Relaxed structures from a DFT study of Bi on Al's site in Al2O3 (R-3c)

They can include metastable forms and reference structures, such as a clean host or a free molecule. Learned potentials proposed many of the starting structures, and made any amorphous part.

A periodic cell (Al75BiO114, charge -1, net moment 1 μB), relaxed in HSE06:
190
Lattice="4.7596 10.9917 -4.3321 7.1393 -9.6178 -4.3321 -11.8989 -1.374 -4.3321" pbc="T T T"
Al -0.01 -0.001 -11.079
Al -0.015 -2.737 -10.586
Al -2.382 1.355 -10.586
Al 2.376 1.366 -10.593
O -3.112 -5.393 -9.757
O -0.909 -4.16 -9.805
O -3.095 -2.871 -9.769
O 1.646 -2.856 -9.755
O 4.031 -1.253 -9.753
O -0.726 -1.245 -9.769
O -3.318 -0.007 -9.769
O 1.467 0 -9.757
O 6.212 0.005 -9.751
O -0.703 1.292 -9.805
O 4.029 1.264 -9.751
O -3.109 2.853 -9.755
O -0.933 4.119 -9.752
O 1.653 2.833 -9.743
O -3.138 5.36 -9.744
Al -4.759 -5.502 -8.908
Al 0.003 -5.49 -8.916
Al 2.385 -1.371 -8.908
Al 7.139 -1.373 -8.907
Al -0.007 2.747 -8.916
Al 4.758 2.743 -8.904
Al -4.765 2.75 -8.908
Al -2.442 6.849 -8.908
Al -2.38 -1.374 -8.786
Al -2.372 -4.132 -8.453
Al -4.772 -0.002 -8.453
Al 0.005 0.011 -8.453
Al -4.761 -8.249 -8.421
Al 2.39 -4.117 -8.428
Al 4.765 0 -8.421
Al 9.519 0 -8.446
Al -2.389 4.128 -8.428
Al 2.371 4.074 -8.424
Al -4.773 8.256 -8.419
O -1.531 -2.72 -7.724
O -3.969 -1.436 -7.724
O -1.639 0.033 -7.724
O -3.834 -9.623 -7.594
O -6.416 -8.36 -7.594
O -1.665 -8.354 -7.58
O -4.038 -6.775 -7.581
O 0.719 -6.752 -7.576
O -6.227 -5.517 -7.596
O -1.462 -5.507 -7.582
O 3.307 -5.478 -7.566
O -4.048 -4.272 -7.612
O 0.749 -4.255 -7.591
O 5.502 -4.224 -7.586
O -6.439 -2.644 -7.591
O 3.131 -2.635 -7.596
O 7.875 -2.634 -7.591
O 0.964 -1.37 -7.612
O 5.688 -1.377 -7.594
O 10.443 -1.372 -7.603
O -6.417 -0.102 -7.582
O 3.126 -0.11 -7.581
O 7.87 -0.114 -7.603
O -4.055 1.52 -7.612
O 0.741 1.486 -7.582
O 5.491 1.491 -7.594
O 10.246 1.485 -7.603
O 3.308 2.735 -7.58
O 8.061 2.741 -7.591
O -6.228 2.762 -7.581
O -1.449 2.776 -7.592
O -4.044 4.028 -7.596
O 0.728 3.998 -7.576
O 5.485 4.008 -7.579
O -6.412 5.614 -7.594
O -1.669 5.603 -7.566
O 3.105 5.568 -7.578
O -3.853 6.876 -7.586
O -6.416 8.136 -7.591
O -1.678 8.129 -7.575
O -4.031 9.733 -7.579
O 0.909 6.832 -7.524
Al -4.785 -2.779 -6.8
Al 0.039 -2.756 -6.8
Al -2.393 1.411 -6.8
Al -7.14 -6.885 -6.741
Al -2.393 -6.876 -6.737
Al 2.368 -6.848 -6.722
Al 4.773 -2.742 -6.741
Al 9.524 -2.74 -6.747
Al -7.137 1.388 -6.737
Al 2.391 1.365 -6.737
Al 7.145 1.365 -6.747
Al -4.772 5.504 -6.741
Al -0.013 5.474 -6.722
Al 4.757 5.486 -6.732
Al -2.387 9.624 -6.732
Al -4.78 -5.494 -6.253
Al -0.01 -5.493 -6.264
Al 4.77 -5.501 -6.259
Al -7.131 -1.367 -6.264
Al 2.388 -1.393 -6.253
Al 7.157 -1.367 -6.253
Al 0.003 2.737 -6.264
Al 4.769 2.748 -6.261
Al -9.524 2.755 -6.261
Al -4.747 2.764 -6.253
Al -2.381 6.88 -6.259
Al 7.131 6.863 -6.259
Al 2.382 -9.607 -6.24
Al 2.369 6.866 -6.24
Bi -2.38 -1.374 -5.662
O 6.371 0.119 -5.473
O 4.037 -9.73 -5.432
O 1.644 -8.134 -5.4
O 6.418 -8.131 -5.419
O -0.922 -6.877 -5.414
O 3.839 -6.865 -5.41
O -3.12 -5.685 -5.405
O 1.645 -5.626 -5.41
O 6.419 -5.612 -5.421
O -5.63 -4.066 -5.437
O -0.738 -3.995 -5.42
O 4.066 -4.024 -5.412
O -3.534 -3.153 -5.399
O 1.576 -2.843 -5.437
O -8.074 -2.734 -5.41
O 6.223 -2.746 -5.422
O -10.246 -1.479 -5.4
O -5.47 -1.486 -5.42
O -0.262 -1.485 -5.399
O 4.038 -1.494 -5.419
O -7.874 0.114 -5.414
O 1.724 0.139 -5.405
O -3.343 0.515 -5.399
O -10.438 1.374 -5.419
O -5.742 1.422 -5.405
O -0.931 1.358 -5.42
O 3.859 1.389 -5.411
O -7.892 2.647 -5.411
O 1.657 2.639 -5.414
O 6.405 2.643 -5.425
O -3.086 2.786 -5.437
O -5.485 4.244 -5.419
O -0.71 4.237 -5.41
O 4.03 4.23 -5.419
O -3.308 5.533 -5.412
O 1.463 5.49 -5.4
O 6.209 5.491 -5.421
O -0.734 6.757 -5.41
O 4.029 6.751 -5.419
O 1.648 8.36 -5.432
O 6.414 8.351 -5.41
O 3.835 9.612 -5.432
Al 4.761 -8.245 -4.575
Al 2.428 -4.167 -4.576
Al -9.522 0.003 -4.572
Al 4.764 -0.006 -4.584
Al 2.384 4.123 -4.572
Al -2.366 4.186 -4.576
Al 4.759 8.242 -4.575
Al -2.38 -4.239 -4.533
Al -4.86 0.058 -4.533
Al 0.101 0.058 -4.533
Al 2.375 -6.888 -4.087
Al -4.819 -2.827 -4.091
Al 0.098 -2.76 -4.091
Al 4.759 -2.76 -4.096
Al -7.176 1.405 -4.092
Al 2.426 1.39 -4.092
Al -2.418 1.464 -4.091
Al 0.018 5.5 -4.087
Al 4.757 5.499 -4.089
O 3.111 -5.401 -3.254
O -1.619 -2.901 -3.255
O -4.082 -1.27 -3.255
O -1.438 0.047 -3.255
O 3.102 5.383 -3.262
O 0.938 -4.144 -3.242
O 3.122 -2.874 -3.234
O 0.768 -1.255 -3.192
O -6.249 0.022 -3.246
O 3.313 0.005 -3.244
O -4.057 1.292 -3.192
O 0.765 1.278 -3.246
O -1.64 2.884 -3.242
O 3.117 2.87 -3.248
O 0.926 4.119 -3.247
Al -2.38 -1.374 -2.464
Al 2.405 -1.375 -2.39
Al 0.01 2.75 -2.4
Al 0.009 -0.008 -1.908
